Computed values

BeZn2S3 (Imm2) by LDA → electron effective mass 0.21 m_0
CrRu6Pd2 (Immm) by PBEsol → crystallographic density Dx 12.01 g/cm^3, mean nearest-neighbor separation 2.589 Å, cell length a 3.769 Å, b lattice parameter 7.983 Å, lattice parameter c 8.008 Å, mean bond length at the Ru site for 12-fold coordination 2.665 Å
Au3Ag (P-6m2) by PBEsol → calculated band gap 0.00 eV
InGaSe2 (P3m1) by LDA (remark: doubtful: the gap is so narrow that the bands may be inverted) → hole effective mass mh* harmonically averaged over directions 0.104 m_0